compound  space group  system  functional  remark  cell volume per atom [Å3/atom]
CuBS2  I-42d  +1.2% biaxial strain in the (001) plane  DFT-PBEsol  -  13.9
Pb2ZrHfO6  #160  +0.8% [0001] uniaxial strain  PET-OMAD-S (machine-learned potential)  -  14.4
W2Se3S  #8  -1.5% isotropic strain within the (100) plane  r2SCAN+rVV10  -  19.7
MgCo6Ga6  P6/mmm  -  DFT (r2SCAN)  doubtful  13.4
La2MnAlO6  #123  -  DFT-PBEsol  -  11.1
ScInN2  #123  -  SevenNet-0 (machine-learned potential)  -  12.3
Y2In3N5  I4/mmm  -  DFT-PBEsol  -  13.3
CrFeCoCu  #216  -  PET-OMat-S (machine-learned potential)  -  12.2